Computed values

In3Ag2Co2Sb3 (P3m1) (-1.2% uniaxial strain along [1-100]) was studied in r2SCAN+SOC, where its N(E) within ~0.2 eV of EF equals 0.500 states/eV per atom, its strain energy Es equals 0.547 meV/atom and its uniaxial tensile stress (negative in compression) equals -0.714 GPa.
Within BEEF-vdW, AuBa₂O₆W (C2/m, monoclinic) is found to have a N(E) within ~0.2 eV of EF of 0.240 states/eV per atom.
Within LDA, Hf₅Pt₃ (P4/mmm, tetragonal) is found to have a N(E) within ~0.2 eV of EF of 0.645 states/eV per atom.
Within SCAN, GaNiSc (P-62m, hexagonal) (remark: doubtful) is found to have a N(E) within ~0.2 eV of EF of 0.683 states/eV per atom.
Within r2SCAN, BaIPZr (R3m, rhombohedral) (remark: doubtful: the average over energy may be far from the value at the Fermi level itself, and can even change the other way) is found to have a N(E) within ~0.2 eV of EF of 0.349 states/eV per atom.
LaSc₂Si₄ (Immm, orthorhombic) (-1.5% isotropic strain within the (001) plane) was studied in rSCAN, where its N(E) within ~0.2 eV of EF equals 0.409 states/eV per atom.
AlInPt (P4/nmm, tetragonal) was studied in HSE06, where its N(E) within ~0.2 eV of EF equals 0.338 states/eV per atom.
Within AM05, HgMnZn₃Zr (R3m, rhombohedral) (+1.6% strain applied along the [0001] axis) is found to have a N(E) within ~0.2 eV of EF of 0.509 states/eV per atom, an electron spin polarization in an energy window around EF of -30.86 % and a maximum local spin moment of 2.509 μ_B.
Within WC, CrB-type SiY is found to have a N(E) within ~0.2 eV of EF of 0.546 states/eV per atom and a mean Fermi velocity ⟨vF⟩ of 4.236 10⁵ m/s.
hexagonal close-packed Ni (+3% strain applied along the [0001] axis) was studied in r2SCAN-L, where its N(E) within ~0.2 eV of EF equals 1.643 states/eV per atom, its mean Fermi velocity ⟨vF⟩ equals 2.550 10⁵ m/s, its electron spin polarization in an energy window around EF equals -80.23 %, its maximum local spin moment equals 0.672 μ_B, its strain energy Es equals 9.026 meV/atom and its uniaxial tensile stress (negative in compression) equals 8.341 GPa. When unstrained Ni (fcc, Fm-3m) is measured, the ordered moment is 0.6 μB (for Ni, 0 K, neutron diffraction).
Within PBEsol, CoPb₂ (C2/m, monoclinic) is found to have a N(E) within ~0.2 eV of EF of 0.785 states/eV per atom, an electron spin polarization in an energy window around EF of -36.16 %, a Voigt–Reuss–Hill shear modulus of 23.18 GPa, an E_VRH of 62.12 GPa, a maximum local spin moment of 1.056 μ_B and a Hill-averaged Poisson ratio of 0.340.
Within rSCAN, Cu₂InSb (P4/mmm, tetragonal) is found to have a N(E) within ~0.2 eV of EF of 0.428 states/eV per atom and a mean Fermi velocity ⟨vF⟩ of 9.795 10⁵ m/s.
Within r2SCAN, Bi₂Hf₆Zn (P-62m, hexagonal) is found to have a N(E) within ~0.2 eV of EF of 0.410 states/eV per atom.
CoTa₇ (I4/mmm, tetragonal) was studied in HSE12, where its N(E) within ~0.2 eV of EF equals 0.591 states/eV per atom, its electron spin polarization in an energy window around EF equals -10.20 % and its maximum local spin moment equals 1.900 μ_B.
MoNi3 (Pmmn) (+0.8% biaxial strain in the (001) plane) was studied in r2SCAN, where its N(E) within ~0.2 eV of EF equals 0.767 states/eV per atom, its strain energy Es equals 1.955 meV/atom and its avg. in-plane stress (+ = tension) equals 3.392 GPa.
Within PBEsol, Ni₃PtV₆ (Amm2, orthorhombic) is found to have a N(E) within ~0.2 eV of EF of 0.976 states/eV per atom.